Task: estimate the r²SCAN+rVV10 with HSE06 band edges result for interstitial Pt in rhombohedral Bi2Se3 [R-3m] (remark: a lower state may be missing; spin-orbit coupling matters here, and is left out; less sure for a partly filled d or f shell; a charge may not be stable; this method missed its lab check).
Answer: transition level above valence band (+4/+3) 0.09 eV, transition level below conduction band (+4/+3) 0.71 eV, transition level above valence band (+3/+2) 0.22 eV and transition level below conduction band (+3/+2) 0.59 eV

Task: estimate the B3LYP-D4/C-PCM result for the first transition state in the aqueous cleavage of the Si-O bond of Si(CH2CH2CF3)(OH)2-OSiH3 (a cluster model of a low-k film or a silane's monolayer) by water (helped by H3PO4) (3 further explicit waters, etchant at 1 mol/L, associative path; at this point: Si-O forms).
Answer: Si-O distance (bond to the leaving group) 1.709 Å, magnitude of the imaginary frequency 122 cm-1, Si-O distance (forming bond) 2.311 Å and angle between the forming bond and the bond to the leaving group 170 degrees

Q: What does r²SCAN on HSE06 geometries give for a Hg_Si center in 4H-SiC (4H polytype, charge 0, spin 1, on the hexagonal site of Si, about Cs symmetry, nucleus: Si with 4 C at 1.85 to 1.89 Å, 1.85 Å from the atom with the most spin, mean of 4 alike) (remark: the isotropic part lacks core polarization)?
A: The isotropic ²⁹Si hyperfine coupling a is 9.32 MHz and the axial ²⁹Si hyperfine coupling b (A∥ = a + 2b) is -0.22 MHz.

Q: What does r²SCAN ΔSCF on r²SCAN+rVV10 geometries give for a C atom (bonded to 3 H and N; one of 6 alike) of intact adsorbed ZrCp(NMe2)3 on pristine Al(111) (adsorbed at an areal density of 0.91/nm²) (remark: not checked against measurements; partly dissociated, with a bond stretched by over 18%)?
A: The initial-state part of the C 1s shift (relative to C bonded to 3 H and N in gaseous ZrCp(NMe2)3, after adding the adsorbate-free surface's work function) is 1.03 eV.